DFT results

Crystal, Space group, Case, Theory, Remark, Result
amorphous 4:2:3 indium-gallium-zinc oxide, -, "O atom (bonded to 3 In and 1 Ga at 1.99 to 2.21 Å), defect-free, quenched sample 4", HSE06 on r²SCAN geometries, such values missed their lab check; a learned potential made the glass, oxygen-17 quadrupolar coupling C_Q 2.02 MHz
dissociative ionization of gas-phase CH2ClI by electron impact to give CH2Cl⁺ + I + 2e⁻, -, -, r²SCAN-D4//ωB97X-D3(BJ), -, thermochemical threshold at 0 K 10.87 eV
"Si(111), with one F on each top Si atom", -, "etch step (*Si)3Si• + CH2F2(g) → (*Si)3SiF + CH2F(g) (the dangling bond taking F from CH2F2), 1.15 nm² cell", r²SCAN+rVV10, -, "ZPE correction to the adsorption energy before reaction 0.02 eV; ΔE_ZPE for the reaction, from isolated reactants to isolated products -0.14 eV"
4H-SiC, P63mc, "Sn migration by the vacancy mechanism, path: the lowest for long-range travel within one plane, on Si's site, paired with a vacancy of Si, charge -2", DFT (r2SCAN), a rival form or path lies close; the supercell may bias an open shell's anisotropy; not checked against measurements, "activation energy for migration under hydrostatic strain, volume change -1.5% 2.967 eV; activation energy for migration under hydrostatic strain, volume change +1.5% 3.017 eV; migration energy at -2% biaxial strain in the (001) plane 2.952 eV; migration energy at +2% biaxial strain in the (001) plane 3.042 eV; Em under [100] uniaxial stress at -1% strain (most favourable orientation) 2.816 eV; Em under [100] uniaxial stress at +1% strain (most favourable orientation) 2.915 eV"
nitrogen substituting for oxygen in amorphous indium gallium oxide with In:Ga = 1:2, -, "at an O site originally bonded to Ga at 1.86 Å, Ga at 1.87 Å, Ga at 2.06 Å, Fermi level at the conduction band minimum, against ½N2 and ½O2", hybrid DFT (HSE06), "a learned potential made the glass; not checked against measurements, and a related check on crystals missed; one site in one model", defect formation energy E^f[X^q] for q = +1 5.86 eV; defect formation energy E^f[X^q] for q = -1 3.68 eV
reaction RuO(dmpd)* → Ru(dmpd)* + O* on Ru(10-11), -, "dmpd: 2,4-dimethylpentadienyl", rev-vdW-DF2, this method missed its lab check, "intrinsic activation energy of the surface step, from the adsorbed reactant 0.21 eV"
gas-phase reaction BiEt3 + H2O → BiEt2(OH) + C2H6, -, -, transition-state theory on ωB97M(2)//PBE0-D3(BJ), not checked against measurements; the barrier from the reactants' complex may be much higher, log10 k_eff (s⁻¹) per molecule at 100 Pa co-reactant pressure and 200 °C -15.5; log10 k_eff (s⁻¹) per molecule at 100 Pa co-reactant pressure and 300 °C -12.2; log10 k_eff (s⁻¹) per molecule at 100 Pa co-reactant pressure and 400 °C -9.9
gas-phase reaction RhCl(cod) + SiH4 → RhH(cod) + SiH3Cl, -, "cod: 1,5-cyclooctadiene", ωB97M-V//PBE0-D3(BJ), not checked against measurements, ΔrH(298 K) 49.8 kJ mol⁻¹; Gibbs energy change on reaction at 298 K and 1 bar 45 kJ mol⁻¹; Gibbs energy change on reaction at 500 K and 1 bar 41 kJ mol⁻¹; Gibbs energy change on reaction at 700 K and 1 bar 37 kJ mol⁻¹
monoclinic HfO2, P21/c, "La on Hf's site next to a vacancy of O, on the O site with 3 Hf neighbours at a mean 2.08 Å, net spin 0 μB at charge -1 and 1 μB at charge -2", hybrid DFT (HSE06), -, (-/2-) thermodynamic transition level above the valence band edge 5.51 eV; (-/2-) thermodynamic transition level below the conduction band edge 0.20 eV
bare Mo(110), -, "bis(ethylbenzene)molybdenum adsorbed on a full inhibitor layer of ethanol (bound by EtOH → C2H5O* + ½ H2; 5.9 per nm²), 1.54 nm² cell", optB88-vdW//r²SCAN+rVV10, not checked against measurements, "adsorption energy for molecular (undissociated) adsorption, negative if favourable -0.65 eV"
gas-phase reaction Y(SiH3)Cl2 → YCl2 + SiH3, -, -, ωB97M-V//PBE0-D3(BJ), not checked against measurements, bond dissociation enthalpy at 298 K 244.1 kJ mol⁻¹; Gibbs energy change on reaction at 298 K and 1 bar 205 kJ mol⁻¹; Gibbs energy change on reaction at 500 K and 1 bar 176 kJ mol⁻¹; Gibbs energy change on reaction at 700 K and 1 bar 148 kJ mol⁻¹
"lithium- and titanium-codoped wurtzite GaN, with 4.17% and 8.33% of cation sites occupied, respectively", -, "stress-free, one quasi-random Ga42Ti4Li2N48 cell", r²SCAN+rVV10, -, "mean Z*⊥(Ga), perpendicular to c 2.69 e; mean Z*33 of Ga (3 ∥ c) 2.81 e; mean Z*⊥(Ti), perpendicular to c 3.48 e; mean Z*33 of Ti (3 ∥ c) 3.87 e; mean Z*⊥(Li), perpendicular to c 0.93 e; mean Z*33 of Li (3 ∥ c) 0.99 e"
gas-phase reaction [AlH2(SH)]2 → 2 AlH2(SH), -, -, a collision-limit estimate on CCSD(T)//PBE0-D3(BJ), not checked against measurements, "maximum possible log10 k∞ at 200 °C, k∞ in s⁻¹ 2.2; maximum possible log10 k∞ at 300 °C, k∞ in s⁻¹ 5.1; maximum possible log10 k∞ at 400 °C, k∞ in s⁻¹ 7.1"
gaseous SnMe3(SiH3), -, name: trimethyl(silyl)tin, ωB97M-V without VV10//ωB97X-D3(BJ), -, permanent dipole moment 0.85 D
"fluorinated (010)-oriented beta-phase Ga2O3, fluorine areal density 11.6×10¹⁴ cm⁻²", -, "reaction Ga(OiPr)2* + F* + iPrOH(g) → Ga(OiPr)3* + HF(g) at a top Ga atom (originally bonded to 3 F and 2 O), 1.37 nm² cell", ωB97M-V//r²SCAN+rVV10, "not checked against measurements; a state may be metastable; the surface is metastable, as it has a lower form", energy of reaction for ligand uptake 0.43 eV
polar Pca2₁ Hf0.5Zr0.5O2 containing La on 6.25% of cation sites together with compensating O-site vacancies on 1.56% of O sites, -, "(111) film at -1% biaxial strain, one quasi-random Hf15Zr15La2O63 cell, single domain, axis 1 the long one and 3 along the polarization as counted from fluorite", r²SCAN+rVV10, not checked against measurements, "piezoelectric strain coefficient d33,f of a clamped thin film, normal to the film plane -4.66 pm/V"
Cu(110) slab with a single Ru-for-Cu substitution at 3.7 Å depth, -, -, BEEF-vdW on rescaled rev-vdW-DF2 geometries, the same calculation in rev-vdW-DF2 missed its lab check on pure metals, Ru-for-Cu substitution energy vs. solid ruthenium and copper 0.86 eV
tantalum nitride, P-62m, "F diffusing interstitially, on the way F takes a site of N and pushes that atom out, in the fastest direction, along [001], under 1 bar of F2, as if the solution stayed dilute and no compound formed", PBEsol + harmonic transition-state theory on rescaled r²SCAN geometries and vibrations, "not checked against measurements; a lower path may have been missed; beyond the dilute limit, so only a formal value", log₁₀[Φ/(atoms m⁻¹ s⁻¹)] at 100 °C -31.4; log₁₀[Φ/(atoms m⁻¹ s⁻¹)] at 400 °C -9.4; log₁₀[Φ/(atoms m⁻¹ s⁻¹)] at 800 °C 0.9
bare amorphous InGaZnO4 substrate, -, "O atom (in C2H5O; bonded to C, and to 2 Zn of the surface) of reacted Si(OEt)4 (split into C6H15O3Si (on O and Zn) and C2H5O (on Zn)), coverage 0.86 per nm²", PBEsol ΔSCF on r²SCAN+rVV10 geometries, "its lab check passed, but had no case like this; one small patch, and a learned potential made the glass; other products may be lower", "O 1s binding energy (referenced to the vacuum level of the adsorbate-free surface, calibrated to one measured line) 537.08 eV; EB(O 1s) − EB(substrate O 1s) 1.00 eV"
dissociation of adsorbed CH2CHCHC into adsorbed CHCHCHC and H on the Co/Si-terminated CoSi(100) surface, -, -, harmonic transition-state theory on RPBE//rev-vdW-DF2, -, "log₁₀ of the forward rate constant kf (s⁻¹) at 200 °C 10.2; log₁₀ of the forward rate constant kf (s⁻¹) at 300 °C 10.7; log₁₀ of the forward rate constant kf (s⁻¹) at 400 °C 11.0; log10 of the reverse rate constant in s⁻¹ at 300 °C, per site at unit coverages 10.9"
bare TiN(100) slab, -, "reaction toluidine → C7H8N* + H* (by N-H scission, with the H going to the surface's N; toluidine = p-toluidine), 1.16 nm² cell", r²SCAN+rVV10, this method missed its lab check on barriers, surface reaction barrier starting from the adsorbed state 0.91 eV; transition-state energy relative to the separated reactants -0.61 eV
otherwise hydrogen-covered germanium (110) surface, -, "reaction PH3(g) → PH2* + H* (dissociative adsorption) at two bonded surface atoms (bare Ge and bare Ge), 1.36 nm² cell", transition-state theory on HSE06-D3(BJ)//r²SCAN+rVV10, r2SCAN+rVV10 missed its lab check on barriers, "common logarithm of the barrier-crossing frequency per free site, in s⁻¹, from the gas at 1 Torr and 300 °C 2.6; common logarithm of the barrier-crossing frequency per free site, in s⁻¹, from the gas at 1 Torr and 400 °C 2.6; common logarithm of the barrier-crossing frequency per free site, in s⁻¹, from the gas at 1 Torr and 500 °C 2.5; log10 of the rate coefficient in s⁻¹ for crossing the barrier out of the adsorbed state at 300 °C 4.8; log10 of the rate coefficient in s⁻¹ for crossing the barrier out of the adsorbed state at 400 °C 5.9; log10 of the rate coefficient in s⁻¹ for crossing the barrier out of the adsorbed state at 500 °C 6.7"
clean W(100), -, "one impact of a neutral 8 eV He atom, incident along the normal, on a line that passes 0.70 Å from W at the top and 1.57 Å from W 1.5 Å below the top, slab at 0 K, depths below the host's highest atom, negative above it", r²SCAN molecular dynamics, "one trajectory, not a mean", projectile depth in the 19.9 fs snapshot -1.16 Å; projectile depth in the 23.6 fs snapshot -1.40 Å; projectile depth in the 30.6 fs snapshot -1.96 Å; projectile depth in the 37.5 fs snapshot -2.58 Å; projectile depth in the 44.3 fs snapshot -3.22 Å; projectile depth in the 51.1 fs snapshot -3.86 Å
clean (101) facet of anatase-phase TiO2, -, "ordered monolayer of the carboxylic acid C13H10O2 (R-COOH → RCOO* + H*, R = biphenyl-4-yl, H* on a surface anion), 2.58 molecules per nm², 1 per cell", optB88-vdW on rev-vdW-DF2 geometries, not checked against measurements, reaction energy per molecule relative to the uncoated surface and gas-phase molecules (negative = favorable) -2.16 eV